Calculated properties

At the PET-OMAD-S (machine-learned potential) level, ordered Mg0.25Cd0.5Zn0.25S [P3m1, #156] (+0.5% (0001) biaxial strain) shows an E_strain of 0.356 meV atom⁻¹ and a mean biaxial stress (tension positive) of 0.500 GPa.
At the PBE+D3(BJ) level, TaPt3Se8 [P2/m, #10] (+1.2% (100) biaxial strain) shows an E_strain of 2.320 meV atom⁻¹ and a mean biaxial stress (tension positive) of 1.492 GPa.
According to SevenNet-0 (machine-learned potential), HfMo2 [Fd-3m] (+1% uniaxial strain along [110]) has an E_strain of 0.623 meV atom⁻¹ and a uniaxial stress σ (positive in tension) of 1.088 GPa.
At the MACE-MPA-0 (machine-learned potential) level, CoNiSi4 [P4/mmm, #123] (-2.4% (001) biaxial strain) shows an E_strain of 9.290 meV atom⁻¹ and a mean biaxial stress (tension positive) of -4.762 GPa.